DFT results

When CsAgUTeS2 (space group No. 63) is calculated with r2SCAN meta-GGA, the Wulff-shape surface energy Σγ_hkl A_hkl/ΣA_hkl is 0.30 J m-2, the percentage of total facet area from the dominant form in the equilibrium morphology is 36 %, the flatness of the minimum-surface-energy crystal shape is 1.59, the degree of elongation of the equilibrium particle shape is 1.01 and the nanoparticle formation energy (size 5 nm) is -1.192 eV per atom.

When Heusler ScCu2Al (elements: metals) is calculated with r2SCAN meta-GGA, the lowest formation energy of an AB + BA antisite defect pair is 1.24 eV.

We ran vdW-DF3-opt2 on WS2 (space group No. 190) and found that its energy barrier for interlayer sliding is 0.20 meV Å⁻².

We ran r2SCAN+D4 on Y6BiTe7I7 (space group No. 155) and found that its calculated density is 4.89 g/cm^3 and its energy relative to competing phases is 57 meV per atom.